crystal  symmetry  functional  remark  net magnetic moment [μB per atom]
Mn₃Ga₂O₈  C2/m  r²SCAN+U  -  0.00
SrPd₅Ge₂  Immm  DFT (r2SCAN)  -  0.00
ThAl₃  P6₃/mmc  DFT (r2SCAN)  -  0.00
MnMoTeO₆  P2₁2₁2  r²SCAN+U+rVV10  -  0.00
LiSn₄Se₅  C2/m  r²SCAN+rVV10  -  0.00
Ca₂In₂SeS₄  P3̄m1  rev-vdW-DF2  -  0.00
Mo₅Mn  P4/mmm  DFT (r2SCAN)  -  0.33
In3PTe3  Cc  DFT (r2SCAN)  -  0.00
PrMgGa  P6̄2m  DFT (r2SCAN)  4f moments left out  0.00
LT-ZrMo₂O₈  -  r²SCANh  -  0.00
Li₂ThCl₆  P3̄1m  DFT (r2SCAN)  -  0.00
K₂TeO₃  P3̄  DFT (r2SCAN)  -  0.00
Ca₂ZrO₄  Pbam  r²SCAN+rVV10  -  0.00
YAlGeO5  Pbam  DFT (r2SCAN)  -  0.00
Ag5GaSn  C2/c  DFT (r2SCAN)  -  0.00
Sr₄Nb₂O₉  P6₃/m  hybrid DFT (HSE06)  -  0.00
BaWN₃  C2/m  DFT (r2SCAN)  -  0.00
Pr2Pt2In  P4/mbm  DFT (r2SCAN)  4f moments left out  0.00
Sc₂HfS₄  Cmmm  DFT (r2SCAN)  -  0.00
Ca₂PrSi₄  Immm  DFT (r2SCAN)  4f moments left out  0.00
Hf₂N₂S  Immm  r²SCAN+rVV10  -  0.00
Sc5SbTe4  Immm  DFT (r2SCAN)  -  0.00
Ba₃Sb₂S₇  C2/c  r²SCAN+rVV10  -  0.00
Mg₈In  C2/m  DFT (r2SCAN)  -  0.00
NaNd(CO₃)₂  Pmc2₁  r²SCAN+rVV10  4f moments left out  0.00
K₆CoS₄  P6₃mc  DFT (r2SCAN)  -  0.00
YAlSe₃  Pnma  DFT (r2SCAN)  -  0.00
CaZrSi₂O₇  C2  DFT (r2SCAN)  -  0.00
La₂S₃  P2₁/m  DFT (r2SCAN)  -  0.00
La₂Ru₂Si₂C  C2/m  DFT (PBEsol)  -  0.00
RbAlF₄  Pmmn  DFT (r2SCAN)  -  0.00
Fe₅IrSi₂  P4̄m2  DFT (r2SCAN)  -  1.46